Calculated properties

titanium aluminide in P4/mmm, No. 123 (L1_0 phase compressed along [110] with lateral and shear stresses relaxed) was studied in r2SCAN (remark: past the first instability in r2SCAN), where its minimum Ti–Ti distance at maximum stress among atoms that are neighbors in the unstrained crystal equals 1.97 Å, its length of the longest original Ti–Ti bond at the stress maximum equals 2.94 Å, its minimum Al–Al distance at maximum stress among atoms that are neighbors in the unstrained crystal equals 1.97 Å, its length of the longest original Al–Al bond at the stress maximum equals 2.94 Å, its minimum Ti–Al distance at maximum stress among atoms that are neighbors in the unstrained crystal equals 2.88 Å and its d_max(Ti–Al) at peak stress over pairs that are neighbors at zero strain equals 2.88 Å.